Calculated properties

- MgTe (space group Fm-3m), (001) surface, 14.9 Å film: r²SCAN surface energy 0.29 J/m²
- brizziite (sodium antimonate), neutral Va_Na center, 40-atom cell, chemical potentials of the pure elements: PET-OMat-S+D3(BJ) (machine-learned potential) formation energy 4.67 eV
- VFe (space group Pm-3m), (110) surface, 12.0 Å film: r2SCAN+rVV10 (remark: doubtful: it includes the strain energy of another functional's geometry) surface energy 2.85 J/m²
- TiSiO4 (space group Cmmm): GGA-PBE hole mass (harmonic mean over directions) 1.911 m_e, shear modulus (Hill average) 144.0 GPa, Young's modulus (Hill average) 358.7 GPa
- Al₂AsIn₂Sb₃ (space group Pmm2), Mg_In center (next to 2 As and 2 Sb), substitution level 1/8: GGA-PBEsol lattice constant a 4.325 Å, lattice constant b 4.412 Å, lattice constant c 12.58 Å, mean distance from the doped site to its 4 nearest neighbours 2.698 Å, change in volume per atom -0.467 %
- BiSbYb (space group Amm2), (0 1 0) surface plane, thickness t = 9.1 Å: r²SCAN work function 3.73 eV
- scheelite-type PbWO4 (space group I41/a), (001) surface, 6.1 Å film: GGA-PBE surface energy 0.21 J/m²
- β-silicon carbide, neutral Hᵢ center, 54-atom cell, C-rich growth conditions: MACE-MPA-0 (machine-learned potential) formation energy 1.83 eV